rhombohedral Be$_{6}$GdAu$_{3}$Al (R$\bar{3}$c, rhombohedral) | PBE+U | maximum site-projected spin moment 6.920 μ_B
hexagonal Mn$_{2}$V$_{2}$CP$_{2}$ (P$\bar{6}$2m, hexagonal) | PBE | maximum site-projected spin moment 1.930 μ_B